DFT results

transition-state theory on optB88-vdW//r²SCAN+rVV10 run on clean (110) facet of W, reaction HfCl4 → HfCl3* + Cl* at a full inhibitor layer of (3-aminopropyl)triethoxysilane (bound by APTES → SiC7H18NO2* + C2H5O*; 1.3 per nm²), surface cell area 1.48 nm², p = 10 Pa (remark: not checked against measurements; from a constrained structure, not a true saddle; the inhibitors move aside, over an unknown barrier; the product can fall back, so it assumes a further step that takes 1 s; the reference layer relaxed to a lower form; the top may be a constrained point on the way into the layer; with estimated vibrations) finished: log10(net TOF / s⁻¹) at 150 °C, without competing reactions = -2.8, log10(net TOF / s⁻¹) at 250 °C, without competing reactions = -3.0, log10(net TOF / s⁻¹) at 350 °C, without competing reactions = -4.6
optB88-vdW//r²SCAN+rVV10 run on clean (100)-oriented TiN surface, reaction 2 PC6H6O3* → PC6H6O2* + PC6H5O3* + HO* at a full inhibitor layer of phenylphosphonic acid (bound by PhPO3H2 → PC6H6O3* + ½ H2; 4.5 per nm²), surface cell area 1.78 nm² (remark: r2SCAN+rVV10 missed its lab check on layers' densities and losses; other bonds change too; the products may lie far above their lowest places) finished: heat of reaction at the DFT energy level (ΔE), to adsorbed products = 1.26 eV
optB88-vdW//r²SCAN+rVV10 run on aminated m-HfO2(001) slab carrying bridge-bonded NH2 (3.8 nm⁻²) and bridge-bonded OH (3.8 nm⁻²), reaction O-H* + SiMe3(NMe2) → O-SiMe3* + HNMe2 (SiMe3(NMe2) = (dimethylamino)trimethylsilane), surface cell area 1.06 nm² (remark: r2SCAN+rVV10 missed its lab check on barriers; an approximate top, which may be no true saddle; the slab has a lower form) finished: activation energy Ea referenced to the adsorbed state = 1.83 eV, ETS − E(separated reactants) = 1.01 eV
optB88-vdW//r²SCAN+rVV10 run on bare Cu(111), bis(acetylacetonato)dicarbonylruthenium adsorbed on a full inhibitor layer of aniline (bound by aniline → C6H6N* + ½ H2; 5.4 per nm²), 1.48 nm² cell (remark: not checked against measurements) finished: molecular adsorption energy (negative if bound) = -0.71 eV
transition-state theory on optB88-vdW//r²SCAN+rVV10 run on methylated amorphous SiO2 (a model of SiOCH), with 2.8 Si-CH3 and 1.4 OH per nm², carrying the product of O-H* + CoCp2 → O-Co(C5H5)* + CpH, reaction Co(C5H5)* + H2 → CoH* + CpH, surface cell area 1.45 nm², p = 10 Pa (remark: not checked against measurements; one patch of a glass that a learned potential made; the precursor's own reaction is doubtful; the slab may have a lower form) finished: activation energy from the local Arrhenius slope for gaseous product desorption at 250 °C = 2.01 eV, log10(k_des/s⁻¹) of the gaseous product at 250 °C = -1.1
optB88-vdW//r²SCAN+rVV10 run on clean (0001) facet of Ru, reaction [C2H5S]* + Hf(NMe2)4 → NMe2* + [C2H5S]Hf(NMe2)3 (Hf(NMe2)4 = tetrakis(dimethylamido)hafnium) at a full inhibitor layer of diethyl disulfide (bound by Et2S2 → 2 C2H5S*; 2.5 per nm²), less one molecule per cell,, surface cell area 1.57 nm² (remark: not checked against measurements) finished: reaction energy to the adsorbed products, relative to the separated reactants = -0.38 eV